Simulation summary

* Cd₂Zn₅S₆Te (R3m, no. 160), neutral zinc vacancy (V_Zn) (site 2 of 5), supercell size: 42 atoms: r2SCAN meta-GGA (remark: doubtful: the moment doesn't fit the electron count, so bands are partly filled on this k-mesh) net spin moment of the cell 1 μB, largest spin moment on one atom 0.251 μB
* ScInAl2N4 (Pmm2), neutral Al vacancy (site 1 of 2), 32-atom cell, from the pure elements: TM (remark: doubtful: it includes the strain energy of another functional's geometry) defect formation energy 7.30 eV